First-principles data

Crystal	Symmetry	Method	ν (Hill average)	Polycrystalline longitudinal elastic wave velocity v_l [km/s]	Transverse elastic wave velocity in the polycrystal [km/s]	θ_D from the mean sound velocity [K]
SnNi3S4 (tin nickel sulfide)	P-43m, no. 215	vdW-DF-C09	0.306	4.607	2.436	318.2
intermetallic Co5Fe3	Cmmm, no. 65	DFT (PBEsol)	0.334	6.184	3.085	465.3
Hf3NbN (hafnium niobium nitride)	Pm-3m, no. 221	WC	0.274	4.944	2.760	354.0
intermetallic Ta7Ir	Pm-3, no. 200	r2SCAN meta-GGA	0.313	4.592	2.395	306.2